{"formula": "an O vacancy with added F near the interface of SiO2 on relaxed Si0.25Ge0.75(001)", "case": "0.0 Å into the amorphous SiO2 from interface 1", "xc": "HISS", "remark": "one site in one model; shallow levels aren't counted; its depth differs with its charge", "stable defect charge at E_F − E_V = 0, with E_V that of Si0.25Ge0.75 [e]": 1, "stable defect charge state at E_F = E_C of Si0.25Ge0.75 [e]": -1}